First-principles data

With HSE06, we obtain for AgScSe2 (R-3m) a theoretical band gap of 1.88 eV.
With r2SCAN, we obtain for hexagonal K6VSbTe3 (P63mc, No. 186) (remark: the magnetic order is undecided) a largest atomic moment of 2.05 μB, a magnetisation of 0.05 T and a lead of parallel spins over the best other order of 0.6 meV per magnetic atom.
Calculations on Sr3PbNiO6 (R-3c) with r2SCAN yield a density of 6.72 g/cm³, an energy above competing phases of 0 meV/atom and a cohesive energy of 4.93 eV/atom.
Calculations on monoclinic NbS2Cl2 (C2/m, No. 12) with HSEsol yield a net moment of 0.00 μB/atom.
With r2SCAN, we obtain for triclinic MoRe2S4 (P-1, No. 2) a bulk modulus of 57 GPa.
With r2SCAN+U, we obtain for monoclinic Fe3Cr2F15 (C2/c, No. 15) a largest atomic moment of 4.08 μB, a magnetisation of 0.00 T and a lead of parallel spins over the best other order of -78 meV per magnetic atom.
With r2SCAN, we obtain for Cs2AgAsBr6 (Fm-3m) a net moment of 0.00 μB/atom.
Calculations on RbFeS2 (C2/c) with PBE yield an energy of formation of -0.87 eV/atom.